Q: What does ωB97X-D3(BJ) give for the reactant complex of the gas-phase oxygen transfer Ir(EtCp) + N2O → IrO(EtCp) + N2 (triplet state)?
A: The spin density summed over the first reactant's atoms is 0.97.

Task: estimate the ωB97X-D3(BJ) result for the reactant complex of the gas-phase abstraction SiH3N(CH3)2 + Cl → SiH2N(CH3)2 + HCl (doublet).
Answer: spin density summed over the first reactant's atoms 0.48

Task: estimate the ωB97X-D3(BJ) result for the reactant complex of the gas-phase silylation NiCl2 + Si2H6 → Ni(SiH3)Cl + SiH3Cl (triplet).
Answer: spin density summed over the first reactant's atoms 1.86

Q: What does ωB97X-D3(BJ) give for the reactant complex of the gas-phase abstraction Cu(acac)2 + OH → Cu(CH3C(O)CHC(CH2)O)(acac) + H2O (triplet; acac: acetylacetonate)?
A: The spin density summed over the first reactant's atoms is 1.62.